Simulation summary

Crystal & Symmetry & System & Theory & Calculated smallest direct gap [eV] \\
\hline
Li6MgF8 & Fm-3m & -2% biaxial strain in the (110) plane & HSE06@PBE & 10.87 \\